Crystal; Symmetry; Case; Method; Remark; Result
BaAuCu; P-6m2; -; SG4; doubtful; DOS near EF (about ±0.4 eV) 0.400 states/eV per atom
Cu2SnBr6; -; ultrathin sheet; LDA; -; CBM depth below vacuum 5.9 eV
thortveitite-type scandium pyrogermanate; -; -; r2SCAN+D3(BJ)-ATM; doubtful: it includes the strain energy of another functional's geometry; formation energy per atom -2.8 eV per atom
BaVNiAs2; I-4m2; substitutional Zn impurity at the Ni site (Zn_{Ni}), sublattice concentration 1/5; PBEsol+DMFT; -; "maximum long-time d-shell magnetic moment in the paramagnetic phase 1.299 μB; max. instantaneous d moment 2.267 μB"
Tl2CrF6(10-11) surface; P-3m1; thickness t = 10.4 Å; PBEsol; -; calculated band gap 0.0 eV
YbNiGa; Pnma; (001) surface, 3.7 Å film; r2SCAN; -; work function Φ 2.7 eV
La2Pd3RuGe4; P-4m2; neutral Ru on the Pd site (RuPd) (5-fold site), periodic cell with 30 atoms; PBEsol; -; DOS near EF (about ±0.4 eV) 0.535 states/eV per atom
Nb9AlB17; C2/m; long dopant–dopant distance; HSE06; doubtful: it includes the strain energy of another functional's geometry; energy change ΔE on forming the pair from isolated defects -0.414 eV
TiTaMn; I4mm; -; r2SCAN; -; "unit-cell parameter a 3.043 angstrom; unit-cell edge length c 9.627 angstrom; volumetric mass density 10.57 g/cm^3; mean nearest-neighbor separation 2.600 angstrom; shortest interatomic distance 2.597 angstrom"
MnNi3Ga2(10-10) surface; P-3m1; thickness t = 10.5 Å; HSE06; doubtful; work function Φ 4.7 eV
scheelite scandium vanadate(001) surface; -; thickness t = 5.3 Å; PBEsol+U; -; IP 7.8 eV
Zr2Ti2N3(001) surface; C2/m; thickness t = 15.3 Å; HSE06; -; DOS near EF (about ±0.2 eV) 0.353 states/eV per atom